DFT results

DFT (r2SCAN) predicts that AlNi2 (#10) has a calculated band gap of 0.00 eV.
hybrid DFT (HSE06) gives lead(II) iodide (PbI2) (#194) a calculated band gap of 2.64 eV. In the lab, PbI2 (hexagonal, P-3m1) shows a band gap of 2.3 eV (300 K, direct).
r²SCAN+rVV10 gives Bi2AgMn2Na (#99) a calculated band gap of 0.00 eV.
hybrid DFT (HSE06) predicts that tetragonal bismuth chloride oxide has a calculated band gap of 3.61 eV. In experiments on it, the band gap is 3.22 eV.
HSEsol predicts that Rb2AlS2I (Cmmm) has a calculated band gap of 4.14 eV.
hybrid DFT (HSE06) predicts that B6Se (R-3m) has a calculated band gap of 0.67 eV.
hybrid DFT (HSE06) gives mercury(I) oxide (Hg2O) (#15) a calculated band gap of 0.51 eV.
DFT (r2SCAN) gives SnLa2Te3 (#115) a calculated band gap of 0.00 eV.
DFT (r2SCAN) predicts that InAu3 (#194) (no spin) has a calculated band gap of 0.00 eV.
hybrid DFT (HSE06) gives potassium metagallate (KGaO2) (#122) a calculated band gap of 4.85 eV.
DD-r²SCANH gives Na2SiO3 (Cmc21) a calculated band gap of 8.37 eV.
hybrid DFT (HSE06) predicts that Mg2AlO5B (#10) has a calculated band gap of 7.21 eV.